First-principles data

trigonal Ga₂CdBr₂Cl₆ (No. 147) by r2SCAN+rVV10 => theoretical E_g (direct) 2.77 eV
monoclinic BeTl₂Cl₄ (No. 11) by hybrid DFT (HSE06) => theoretical E_g (direct) 4.62 eV, theoretical E_g (with SOC) 4.28 eV, theoretical direct band gap with SOC 4.34 eV